[DFT-r2SCAN] CdPbSnTe3 (space group No. 156), neutral tin-on-tellurium antisite (Sn(Te)) (next to 3 Pb and 3 Sn), calculated in a cell of 24 atoms: density of states within about 0.4 eV of the Fermi level = 0.286 states/eV per atom